PBE+D3(BJ) predicts that a sheet of PbGeAs2 (Cm) (1 layer) has a mean NN distance of 2.572 angstrom, a thickness between the outermost atoms of 5.608 angstrom, a lattice parameter a of 3.967 angstrom and a unit-cell parameter b of 23.24 angstrom.
PBEsol predicts that Cd4HgS5 (R3m) has an E_form of -0.53 eV/atom.
PBE gives the (11-20) surface of ZrMoN2 (P-6m2) (4.5 Å film) a mean NN distance of 2.054 angstrom, a film thickness (nucleus to nucleus) of 3.048 angstrom and a minimum atomic pair distance r_min of 2.023 angstrom.
PBEsol gives a neutral H interstitial in MnZrO3 (R-3) (40-atom cell, from the pure elements) a ΔEf of 1.90 eV.
MACE-MPA-0 (machine-learned potential) gives a neutral missing hafnium atom in HfO2 (Pca2_1) (24-atom cell, O-rich) a ΔEf of 4.83 eV.
rVV10 predicts that GaGe2SbTe5 (P3m1) has a near-Fermi-level density of states (DOS, window half-width ≈ 0.4 eV) of 0.400 states/eV per atom.
revPBE gives an isolated sheet of InS2Sb3SeTe3 (remark: doubtful: it includes the strain energy of another functional's geometry) an enthalpy of mixing from the two-dimensional end members InSb3Se3Te3 and InSb3S3Te3 of the same structure type of 0.465 meV per atom.
r2SCAN+rVV10 predicts that In4SSe3 (P3m1) has a calculated largest Eg near the Fermi energy of 0.831 eV and a calculated occupied-unoccupied gap of 0.831 eV.
PET-OMat-S (machine-learned potential) predicts that Fe8TiW3 (P3m1) has a GH of 91.14 GPa, a Hill-averaged Young's modulus of 233.2 GPa, a second-order elastic constant C11 of 311.0 GPa, a second-order elastic constant C12 of 110.5 GPa, a second-order elastic constant C13 of 112.6 GPa and a second-order elastic constant C33 of 294.1 GPa.
PBEsol predicts that a (001)-oriented S2Zr surface (P2_1/c) (9.3 Å film) has a surface energy γ of 0.92 J/m2.
PBEsol predicts that GeO3Pb (C2/m) has an electron effective mass of 0.61 mₑ.
PET-OMat-S (machine-learned potential) gives a (101)-oriented LaMn2Si2 surface (I4/mmm) (11.3 Å film) a surface energy γ of 1.61 J/m2.
PBEsol gives the (100) surface of NbMoAs4 (C2/m) (4.2 Å film) (remark: doubtful: it includes the strain energy of another functional's geometry) a surface energy γ of 0.78 J/m2.
PET-OMat-S (machine-learned potential) gives an indium dopant on a cadmium site (site 2 of 3) in Cd3MgTe4 (R3m) (1 in 12) a substitution energy of 0.50 eV.
PBEsol gives the (10-10) surface of wurtzite ZnSe (P63mc) (10.3 Å film) a calculated E_gap of 1.69 eV. In the lab, bulk ZnSe (wurtzite, P63mc) shows a band gap of 2.8 eV (300 K, direct).
PBE predicts that a (010)-oriented marcasite-type OsP2 surface (8.8 Å film) has an electron affinity (EA) of 5.11 eV.